DFT results

Li2MgS3SeZr (space group No. 6) was studied in GGA-PBEsol, where its electron effective mass m* equals 0.36 m_e.
Within GLLB-SC, 1T-HfSe2 (uniaxial strain ε = +1.5% along [0001]) is found to have an electron effective mass m* of 0.51 m_e.
Cd5S3Se3Zn (space group No. 156) was studied in GGA-PBEsol, where its electron effective mass m* equals 0.09 m_e.
CsHPb (space group No. 11) was studied in GGA-PBEsol (remark: doubtful: the gap is so narrow that the bands may be inverted), where its electron effective mass m* equals 0.09 m_e.
Cd3HgS4 (space group No. 160) (same cell size and shape as HgZn3S4) was studied in GGA-PBEsol, where its electron effective mass m* equals 0.09 m_e.
Within r²SCAN, CaSnO3 (space group R-3) (-4.5% biaxial strain in the (0001) plane, other dimensions held) is found to have an electron effective mass m* of 0.41 m_e.
Within GGA-PBEsol, Mg5P4Sr (space group No. 164) is found to have an electron effective mass m* of 0.48 m_e.
Within r²SCAN, GaIn3SSe3 (space group No. 8) is found to have an electron effective mass m* of 0.15 m_e.
Mg3MnO4 (space group Cmmm) was studied in LDA+U, where its electron effective mass m* equals 0.33 m_e.
Within vdW-DF-cx, thortveitite (O7Sc2Si2) (under 3 GPa pressure) is found to have an electron effective mass m* of 1.99 m_e.
I6LaNaTl2 (space group No. 146) was studied in GGA-PBEsol (remark: doubtful), where its electron effective mass m* equals 5.80 m_e.
Bi4O12Zr3 (space group No. 139) was studied in rev-vdW-DF2, where its electron effective mass m* equals 0.35 m_e.
CsKS (space group Pnma) (on the lattice of RbKS) was studied in MS-PBEl, where its electron effective mass m* equals 0.33 m_e.
C2Cl16Si6 (space group No. 2) (under 1.5 GPa pressure) was studied in rVV10, where its electron effective mass m* equals 1.03 m_e.
Within GGA-PBEsol, CaPb2SrTe4 (space group No. 74) (Imma-ordered, unlike-pair fraction 62%) is found to have an electron effective mass m* of 0.14 m_e.
Within PBEsol+D3(BJ), C7H4F2Se (space group No. 11) (remark: doubtful) is found to have an electron effective mass m* of 1.59 m_e.
AgCs2F6Rh (space group No. 225) was studied in GGA-PBEsol, where its electron effective mass m* equals 0.93 m_e.
Ge6SSe3Te2 (space group No. 156) was studied in GGA-PBEsol, where its electron effective mass m* equals 0.14 m_e.
Within rev-vdW-DF2, Au2O4Zn (space group No. 88) is found to have an electron effective mass m* of 1.36 m_e.
Cd2HgS2Te (space group No. 44) was studied in vdW-DF, where its electron effective mass m* equals 0.06 m_e.
Ga2Al2BAs5 (space group P1) (P1 order with 63% unlike pairs) was studied in r²SCAN, where its electron effective mass m* equals 0.32 m_e.
A nanosheet of MoO6W (+1.6% in-plane biaxial strain) was studied in r²SCAN, where its electron effective mass m* equals 0.67 m_e.
Within GGA-PBEsol, LuO8ScTa2 (space group No. 3) is found to have an electron effective mass m* of 1.70 m_e.
GeO4Zr (space group No. 125) (+2% equibiaxial strain in (001), other strain components zero) was studied in GGA-PBEsol, where its electron effective mass m* equals 1.11 m_e.
scheelite LuO4V ((110)-plane biaxial strain: -2.4%) was studied in GGA-PBEsol (remark: doubtful), where its electron effective mass m* equals 2.28 m_e.
C4H5IN2O (space group No. 2) was studied in GLLB-SC (remark: doubtful), where its electron effective mass m* equals 1.70 m_e.
Within r2SCAN+rVV10, β-SeSn (remark: doubtful: the gap is so narrow that the bands may be inverted) is found to have an electron effective mass m* of 0.19 m_e.
Cd3Mg3Se4Te2 (space group No. 156) was studied in AM05, where its electron effective mass m* equals 0.12 m_e.
Bi3S2SbTe4 (space group No. 160) was studied in rev-vdW-DF2, where its electron effective mass m* equals 0.13 m_e.
Within r2SCAN+D3(BJ), Cl5La3O4Ti (space group No. 62) (-3% equibiaxial strain in (100), other strain components zero) is found to have an electron effective mass m* of 2.09 m_e.
C10H12P2O4 (space group No. 2) (under 0.5 GPa pressure) was studied in r2SCAN+D3(BJ), where its electron effective mass m* equals 1.47 m_e.
Within GGA-PBEsol, CrF5Mn (space group No. 15) (remark: doubtful) is found to have an electron effective mass m* of 1.80 m_e.